Computed values

Compound	Symmetry	System	Method	Remark	Result
the Si adatom on Si-terminated MnP-type PdSi(100)	-	ideal cut	r²SCAN	this method missed its lab check on pure metals' adatoms; a lower path may exist; another, rearranged cut of this plane is lower; this ideal face wouldn't be stable in equilibrium	migration energy barrier in the [010] direction 0.37 eV; migration barrier across [010] 0.67 eV; E_TS − E(lowest metastable state) on the migration path across [010] 0.60 eV
amorphous InGaZnO4 (a-InGaZnO4)	-	In atom (bonded to 4 O; to 5 O without the defect; 2.06 Å from the defect) at an O vacancy (charge 0; the missing O was bonded to 3 In; nearest metals In at 1.7 Å, In at 1.8 Å, In at 2.1 Å, Zn at 3.1 Å and In at 3.2 Å)	LAK on r²SCAN geometries	such values missed their lab check, which had only other elements; a learned potential made the glass	QCC C_Q for In-115 184 MHz
α-gallium mononitride	-	Ag interstitial	r²SCAN	this charge state isn't settled	d_NN(Ag–N) at q = +2 2.07 Å
gaseous BCl2(AsH3)⁻	-	singlet, anion of: (arsine)dichloroboron	ωB97X-D3(BJ)	-	Hirshfeld charge on B -0.18 e; Hirshfeld charge on each Cl atom -0.28 e; Hirshfeld charge on the arsine ligand -0.26 e
isolated slab with 8 metal-atom layers built from bulk P42/nmc HfO2 in the (001) orientation	-	indices defined for lattice constants 3.6, 3.6, 5.2 Å, nothing adsorbed	PBEsol on r²SCAN+rVV10 geometries	not checked against measurements	surface energy γ (mean of both faces) 1.4 J/m²; ΔE vs. bulk monoclinic (P21/c) 421.7 meV per cation; polymorph energy of the bulk from which the slab was cut, measured from the monoclinic (P21/c) bulk 134.8 meV per cation; size of the vacuum-level shift from one face to the other 0.00 eV
RhCl(CO) adsorbed on Rh(211)	-	-	rev-vdW-DF2	-	net adsorbate charge (Bader partitioning of the electron density) -0.45 e; ΔΦ (after minus before adsorption) at one adsorbate per 1.07 nm² 0.25 eV; top harmonic vibrational frequency of the adsorbed species 1794 cm-1
hydroxylated α-Al2O3(0001) surface with 15.3 bridging OH groups per nm²	-	band of the Al-O stretch of OH bonded to two Al (3 modes per cell) at the reacting site after the step O-H* + Hf(MeCp)2Me(OMe) → O-Hf(MeCp)2(OMe)* + CH4, computational cell 1.4 nm² in area	GGA-PBEsol	the product may have lower forms	average length of the stretching bonds 1.799 Å
rutile MgF2	P42/mnm	Hf on Mg's site	HSE	-	d_NN(Hf–F) at q = -1 2.02 Å; Hf dopant offset from the lattice site at q = -1 0.41 Å
gaseous PFBr2	-	name: dibromofluorophosphine	ωB97M-V without VV10//ωB97X-D3(BJ)	-	net dipole moment 0.72 D; static isotropic electronic polarizability α_iso 10.6 Å3
La5Ru3Al2	I2_13, No. 199	r2SCAN-relaxed structure	r²SCAN	-	resistivity–mean free path product, constant-λ approximation 31.0 ×10⁻¹⁶ Ω m²
Si(100)-(2×1), with one H on each dimer atom	-	etch step (*Si)Si(OH)3 + H2O(g) + NH3(g) → *SiH + NH3(g) + Si(OH)4(g) (H2O breaking the last Si-Si back bond, with NH3 as the proton's relay; once the site has reacted with 2 H2O), 1.18 nm² cell	r²SCAN+rVV10	-	new Si–H bond length in the product 1.48 Å
the gas-phase reaction AlCp3 + H2O → AlCp2(OH) + CpH	-	-	transition-state theory on r²SCAN-D4//PBE0-D3(BJ)	not checked against measurements; the reactants first form a complex; the barrier from the reactants' complex may be much higher	log10(k′/s⁻¹), with k′ the pseudo-first-order rate constant at 100 Pa co-reactant and 200 °C 6.1; log10(k′/s⁻¹), with k′ the pseudo-first-order rate constant at 100 Pa co-reactant and 300 °C 5.3; log10(k′/s⁻¹), with k′ the pseudo-first-order rate constant at 100 Pa co-reactant and 400 °C 4.7
copper (Cu)	Fm-3m, No. 225	N interstitial, lowest-energy site, N coordinated by 6 Cu	r²SCAN	rough, from a coarse k-mesh	relaxation volume 9.6 Å3
reaction MoCp(CO)* → Mo(Cp)* + CO* on Mo(111)	-	-	RPBE//rev-vdW-DF2	the top lies below the separated reactants or products	forward activation barrier from the adsorbed reactant -0.17 eV
bare Ir(111)	-	C atom (in C14H17Ru; bonded to 3 H and C) of the adsorbed product of the step Ru(EtCp)2 → C14H17Ru* + H* (Ru(EtCp)2 dissociates at a C-H bond of an ethyl's CH3), coverage 0.98 per nm²	r²SCAN+rVV10	the product may have lower forms	C–H bond length 1.09 Å; C-C bond distance 1.53 Å; height h above the top non-H atom of the adsorbate-free slab 3.9 Å
alpha-quartz silicon(IV) oxide	-	C substitutional on Si complexed with an Al substitutional on Si, charge +1, spin 1, about C1 symmetry, nucleus: O with 1 Si at 1.68 Å and 1 Al at 1.81 Å, 4.07 Å from the atom with the most spin	r²SCAN on HSE06 geometries	in a test radical the isotropic part was over 25% off the all-electron value	¹⁷O isotropic hyperfine coupling constant -32.3 MHz; b(¹⁷O) in A∥ = a + 2b -42.6 MHz